Task: estimate the r²SCAN result for an O atom (bonded to 1 In, 2 Ga and 1 Zn at 1.86 to 2.41 Å) in low-density non-crystalline InGaZnO4 (mass density 4.75 g/cm³) (quenched, defect-free, sample ID 6) (remark: such values missed their lab check; a learned potential made the glass).
Answer: quadrupole coupling C_Q of ¹⁷O 2.81 MHz and field-gradient asymmetry η 0.32